DFT results

- bare (1̄11) surface of monoclinic HfO₂, surface Hf atom (bonded to 6 O and H, and to C of the adsorbate; 1.5 Å below the adsorbate-free surface's top heavy atom) beside intact adsorbed ZrCp(NMe2)3, coverage 0.76 × 10¹⁴ cm⁻²: PBEsol ΔSCF on r²SCAN+rVV10 geometries (remark: its lab check passed, but had no case like this; less sure for a transition metal in a compound) XPS chemical shift of Hf 4f7/2 from the substrate component -0.01 eV